Calculated properties

GeB2O3F2 (Cm) by HSE06 → calculated band gap 6.63 eV